Calculated properties

formula	symmetry	lab value	theory	formation energy [eV per atom]
Na3Ti2O2(PO4)2F	Fmm2, No. 42	-	r²SCAN	-2.82
rhombohedral silver antimony telluride	-	AgSbTe2 (Fm-3m): formation enthalpy = -44.5 kJ/mol (298 K, EMF)	r2SCAN+rVV10	-0.10
Na2Ca(O2)2	C2/m	-	r2SCAN+rVV10	-1.61
KCeIO6	P312	-	r²SCAN	-1.68
BaCu2	I4_1/amd, No. 141	-	r²SCAN	0.01
BaPd4As4	I4/m, No. 87	-	r²SCAN	-0.51
Sc2WO6	P321, No. 150	-	r²SCAN	-3.21
PdPbSb	P2_13, No. 198	-	r²SCAN	-0.23
K2TlAlS4	I-4	-	r²SCAN	-1.12
AgCuZnO4	Imma, No. 74	-	r²SCAN	-0.64
SrPdIn4	Cmcm	-	r²SCAN	-0.55
Li2AgSb	F-43m, No. 216	-	r2SCAN+rVV10	-0.49
Pt3Cd	Pm-3m, No. 221	-	r²SCAN	-0.24
AlGe3Si6	Imm2, No. 44	-	r²SCAN	0.04
PbSnOF2	C2/m, No. 12	-	r2SCAN+rVV10	-2.04
ScNiC2	Amm2, No. 38	-	r²SCAN	-0.39
HfMoTc2	Fm-3m, No. 225	-	PBEsol	-0.27
YPd3H	P63/mmc	-	PBEsol	-0.78
MgPdCuGe	F-43m, No. 216	-	r²SCAN	-0.30
RhPtSn	Pnma, No. 62	-	r²SCAN	-0.38
Y4PtTe3	Pm-3m, No. 221	-	r²SCAN	-1.37
LuCuSe2	P3m1, No. 156	-	r2SCAN+rVV10	-1.35
Li7CaGe2	R-3m, No. 166	-	r²SCAN	-0.31
MgTiSb2O6	R3m	-	r²SCAN	-2.24
KAlO2	P41212	KAlO2 (Pbca): formation enthalpy = -1141 kJ/mol (298 K)	r2SCAN+rVV10	-2.84
KPd3B	P6/mmm, No. 191	-	r²SCAN	-0.23
BiSnTe	P3m1, No. 156	-	r2SCAN+rVV10	-0.17
hureaulite (Mn5(HPO4)2(PO4)2·4H2O)	-	-	r2SCAN+U	-1.94
Mg2NiPdSb2	R3m	-	r2SCAN+rVV10	-0.54
KVMoO6	Pnma, No. 62	-	r2SCAN+rVV10	-2.37
Hf3ZrPb2C2	P3m1	-	r²SCAN	-0.74
NaAsS2	Cc, No. 9	-	rev-vdW-DF2	-0.65